Crystal, Symmetry, System, Theory, Remark, Result, lab value
hcp ruthenium, -, -1.6% biaxial strain in the (0001) plane, GFN1-xTB (tight binding), -, minimum optical phonon frequency ω_min at the Γ point (imaginary modes negative) 159.6 cm^-1, -
KCaTa2O6, No. 225, -, DFT-PBEsol, -, minimum optical phonon frequency ω_min at the Γ point (imaginary modes negative) -112.8 cm^-1, -
CO2 (carbon dioxide), No. 136, at 3 GPa, DFT (LDA), -, minimum optical phonon frequency ω_min at the Γ point (imaginary modes negative) 166.6 cm^-1, -
Pt7Pd, No. 225, -, GFN1-xTB (tight binding), -, minimum optical phonon frequency ω_min at the Γ point (imaginary modes negative) 81.07 cm^-1, -
Pb2CN2Cl2, No. 12, -, MACE-MPA-0 (machine-learned potential), doubtful: it relaxed to a cell whose proportions differ from the given one's by over 8%, minimum optical phonon frequency ω_min at the Γ point (imaginary modes negative) 42.00 cm^-1, -
MgHgPb2As4, I-4, -, DFT-PBEsol, -, minimum optical phonon frequency ω_min at the Γ point (imaginary modes negative) 28.87 cm^-1, -
BaGe7P12, No. 148, -, MACE-MPA-0 (machine-learned potential), -, minimum optical phonon frequency ω_min at the Γ point (imaginary modes negative) 53.06 cm^-1, -
Zn2SbMn3O8, No. 166, -, DFT-PBEsol, not the ground state, minimum optical phonon frequency ω_min at the Γ point (imaginary modes negative) 85.18 cm^-1, -
YI3, P63/m, -, DFT-PBEsol, -, minimum optical phonon frequency ω_min at the Γ point (imaginary modes negative) 22.51 cm^-1, -
Ag3LaZr2, P4/mmm, -, BEEF-vdW, -, minimum optical phonon frequency ω_min at the Γ point (imaginary modes negative) 63.05 cm^-1, -
Ru2Al2Co, R3m, -, MACE-MPA-0 (machine-learned potential), -, minimum optical phonon frequency ω_min at the Γ point (imaginary modes negative) 81.82 cm^-1, -
Co2NiAg, No. 11, -, PET-OMat-S (machine-learned potential), -, minimum optical phonon frequency ω_min at the Γ point (imaginary modes negative) 49.66 cm^-1, -
Fe2CoPt2Ni, No. 99, -, DFT-PBEsol, -, minimum optical phonon frequency ω_min at the Γ point (imaginary modes negative) 68.33 cm^-1, -
SmTi2AlN, No. 123, -, PET-OMat-S (machine-learned potential), -, minimum optical phonon frequency ω_min at the Γ point (imaginary modes negative) -53.96 cm^-1, -
PbNbNO2, No. 123, -, DFT-PBEsol, -, minimum optical phonon frequency ω_min at the Γ point (imaginary modes negative) -334.7 cm^-1, -
InAlO3, No. 161, -0.5% biaxial strain in the (0001) plane, DFT-PBEsol, -, minimum optical phonon frequency ω_min at the Γ point (imaginary modes negative) 145.8 cm^-1; average high-frequency dielectric constant 4.236; directionally averaged long-wavelength refractive index 2.058; linear birefringence (e-ray index minus o-ray index) -0.063, -
Sn6GeC5, No. 156, -, PET-OMat-S (machine-learned potential), -, minimum optical phonon frequency ω_min at the Γ point (imaginary modes negative) -301.2 cm^-1, -
Mn13Sn3, No. 221, -, PET-OMat-S (machine-learned potential), -, minimum optical phonon frequency ω_min at the Γ point (imaginary modes negative) 91.79 cm^-1, -
Zr2TiMo9, No. 71, -, DFT-PBEsol, -, minimum optical phonon frequency ω_min at the Γ point (imaginary modes negative) 150.6 cm^-1, -
WVSi4C6, No. 156, -, SevenNet-0 (machine-learned potential), -, minimum optical phonon frequency ω_min at the Γ point (imaginary modes negative) 62.39 cm^-1, -
LiSc2CSn, P4/mmm, -, PET-OMAD-S (machine-learned potential), -, minimum optical phonon frequency ω_min at the Γ point (imaginary modes negative) 135.4 cm^-1, -
Nb3Mn2Pd, No. 123, -, MACE-MPA-0 (machine-learned potential), -, minimum optical phonon frequency ω_min at the Γ point (imaginary modes negative) 49.44 cm^-1, -
TiNbBi, No. 129, -, DFT-HSE06, -, minimum optical phonon frequency ω_min at the Γ point (imaginary modes negative) 78.81 cm^-1, -
Ta4Ir5Bi5, No. 82, -, MACE-MPA-0+D3(BJ) (machine-learned potential), -, minimum optical phonon frequency ω_min at the Γ point (imaginary modes negative) 36.44 cm^-1, -
ZrSiC2, No. 25, -, DFT-PBEsol, -, minimum optical phonon frequency ω_min at the Γ point (imaginary modes negative) 161.1 cm^-1, -
Cs2Ca2PAs, P4mm, -, DFT-PBEsol, -, minimum optical phonon frequency ω_min at the Γ point (imaginary modes negative) 45.25 cm^-1, -
Ta6C3N, R3, -, PET-MAD-S 1.6 (machine-learned potential), -, minimum optical phonon frequency ω_min at the Γ point (imaginary modes negative) 101.7 cm^-1, -
Fe5Al2, No. 166, -, EAM (force field), -, minimum optical phonon frequency ω_min at the Γ point (imaginary modes negative) 155.9 cm^-1, -
Cs2UO2Cl4 (cesium uranyl chloride), No. 12, +3% biaxial strain in the (010) plane, DFT-r2SCAN, -, minimum optical phonon frequency ω_min at the Γ point (imaginary modes negative) 29.67 cm^-1; average high-frequency dielectric constant 2.691; directionally averaged long-wavelength refractive index 1.641, "unstrained Cs2UO2Cl4 (C2/m): refractive index = 1.608 (at 589 nm, least principal value)"
Ba2Pt2Pd2Sb3, No. 119, -, DFT-PBEsol, -, minimum optical phonon frequency ω_min at the Γ point (imaginary modes negative) 44.57 cm^-1, -
Ca2ZrTiN4, P4mm, -, PET-MAD-S 1.6 (machine-learned potential), -, minimum optical phonon frequency ω_min at the Γ point (imaginary modes negative) 96.37 cm^-1, -
ReO3 (rhenium trioxide), No. 191, -, DFT-r2SCAN, -, minimum optical phonon frequency ω_min at the Γ point (imaginary modes negative) -57.68 cm^-1, -